DFT results

| crystal | space group | theory | remark | Voigt–Reuss–Hill shear modulus [GPa] | Hill-averaged Young's modulus [GPa] | elastic constant C11 [GPa] | elastic constant C12 [GPa] | elastic constant C44 [GPa] | Poisson's ratio (Voigt–Reuss–Hill average) |
|---|---|---|---|---|---|---|---|---|---|
| cubic Pd7Mn | Fm-3m | MACE-MPA-0 (machine-learned potential) | not the ground state | 52.41 | 140.1 | 180.7 | 124.5 | 79.48 | 0.337 |